| Compound | Space group | Functional | Volume [Å³/atom] |
|---|---|---|---|
| In5GaP5As | Pmm2 | SevenNet-l3i5 (machine-learned potential) | 26 |